* C8H20N14Ni (P-1, triclinic): r2SCAN+rVV10 shifted to the HSE06 gap long-wavelength refractive index 1.79, electronic part of the relative permittivity (εel) 3.20, optical constant n at 589 nm 1.87, long-wavelength refractive-index anisotropy 0.413, birefringence at a wavelength of 589 nm 0.490, direct absorption edge (α = 1 μm⁻¹) 2.38 eV
* Sr2Zn3(PO4)2(TeO3)2 (P21/c): r2SCAN shifted to the HSE06 gap long-wavelength refractive index 1.81, electronic part of the relative permittivity (εel) 3.28, optical constant n at 589 nm 1.84, long-wavelength refractive-index anisotropy 0.086, birefringence at a wavelength of 589 nm 0.096, Vd 40
* Sr3PbC4O12 (R32, rhombohedral): r2SCAN shifted to the HSE06 gap long-wavelength refractive index 1.67, electronic part of the relative permittivity (εel) 2.79, optical constant n at 589 nm 1.69, long-wavelength refractive-index anisotropy 0.154, birefringence at a wavelength of 589 nm 0.164, Vd 43
* LiBH4 (lithium borohydride) (Pnma, orthorhombic): r2SCAN shifted to the HSE06 gap long-wavelength refractive index 1.55, electronic part of the relative permittivity (εel) 2.40, optical constant n at 589 nm 1.56, long-wavelength refractive-index anisotropy 0.018, birefringence at a wavelength of 589 nm 0.019, Vd 51
* Sn3SrI8 (R-3m, rhombohedral): r2SCAN+rVV10 shifted to the HSE06 gap long-wavelength refractive index 2.41, electronic part of the relative permittivity (εel) 5.79, optical constant n at 589 nm 2.62, long-wavelength refractive-index anisotropy 0.054, birefringence at a wavelength of 589 nm 0.071, direct absorption edge (α = 1 μm⁻¹) 2.87 eV
* ReBa2H7 (Fmm2, orthorhombic): r2SCAN shifted to the HSE06 gap long-wavelength refractive index 2.08, electronic part of the relative permittivity (εel) 4.31, optical constant n at 589 nm 2.19, long-wavelength refractive-index anisotropy 0.049, birefringence at a wavelength of 589 nm 0.097, direct absorption edge (α = 1 μm⁻¹) 2.62 eV
* Bi2MgCaBa (Cmc21, orthorhombic): r2SCAN+rVV10 shifted to the HSE06 gap long-wavelength refractive index 3.28, electronic part of the relative permittivity (εel) 10.8, optical constant n at 589 nm 4.47, long-wavelength refractive-index anisotropy 0.079, birefringence at a wavelength of 589 nm 0.508, direct absorption edge (α = 1 μm⁻¹) 1.27 eV
* Mn2InO5 (Pbam): r2SCAN+U shifted to the HSE06 gap long-wavelength refractive index 2.29, electronic part of the relative permittivity (εel) 5.22, optical constant n at 589 nm 2.38, long-wavelength refractive-index anisotropy 0.161, birefringence at a wavelength of 589 nm 0.182, Vd 17
* orthorhombic lanthanum carbonate hydroxide (P212121, orthorhombic): r2SCAN shifted to the HSE06 gap long-wavelength refractive index 1.73, electronic part of the relative permittivity (εel) 2.98, optical constant n at 589 nm 1.74, long-wavelength refractive-index anisotropy 0.062, birefringence at a wavelength of 589 nm 0.064, Vd 64
* C16H4F10N4 (P-1, triclinic): r2SCAN+rVV10 shifted to the HSE06 gap long-wavelength refractive index 1.79, electronic part of the relative permittivity (εel) 3.21, optical constant n at 589 nm 1.86, long-wavelength refractive-index anisotropy 0.573, birefringence at a wavelength of 589 nm 0.684, Vd 14
* FeNiNa2F7 (Imma, orthorhombic): r2SCAN+U shifted to the HSE06 gap long-wavelength refractive index 1.48, electronic part of the relative permittivity (εel) 2.19, optical constant n at 589 nm 1.50, long-wavelength refractive-index anisotropy 0.018, birefringence at a wavelength of 589 nm 0.021, Vd 38
* TeSe2 (R-3m): r2SCAN+rVV10 shifted to the HSE06 gap long-wavelength refractive index 4.66, electronic part of the relative permittivity (εel) 21.7, optical constant n at 589 nm 5.53, long-wavelength refractive-index anisotropy 0.473, birefringence at a wavelength of 589 nm 0.335, direct absorption edge (α = 1 μm⁻¹) 0.85 eV
* LaCaPH2 (Cmcm, orthorhombic): r2SCAN shifted to the HSE06 gap long-wavelength refractive index 2.93, electronic part of the relative permittivity (εel) 8.58, optical constant n at 589 nm 3.55, long-wavelength refractive-index anisotropy 0.088, birefringence at a wavelength of 589 nm 0.302, direct absorption edge (α = 1 μm⁻¹) 1.44 eV
* SnHfGe2O7 (C2, monoclinic): r2SCAN shifted to the HSE06 gap long-wavelength refractive index 1.99, electronic part of the relative permittivity (εel) 3.97, optical constant n at 589 nm 2.05, long-wavelength refractive-index anisotropy 0.053, birefringence at a wavelength of 589 nm 0.054, Vd 25
* VGa2CaO6 (C2/c, monoclinic): r2SCAN+U shifted to the HSE06 gap long-wavelength refractive index 1.83, electronic part of the relative permittivity (εel) 3.37, optical constant n at 589 nm 1.87, long-wavelength refractive-index anisotropy 0.098, birefringence at a wavelength of 589 nm 0.104, Vd 35
* PuK2CsI6 (R3, rhombohedral): r2SCAN+rVV10 shifted to the HSE06 gap long-wavelength refractive index 1.72, electronic part of the relative permittivity (εel) 2.97, optical constant n at 589 nm 1.76, long-wavelength refractive-index anisotropy 0.011, birefringence at a wavelength of 589 nm 0.014, Vd 29